Simulation summary

Calculations on Pd₅BiSe (space group P4/mmm, No. 123) with r²SCAN yield a D(E) averaged from about 0.4 eV below to about 0.4 eV above EF of 0.607 states/eV per atom.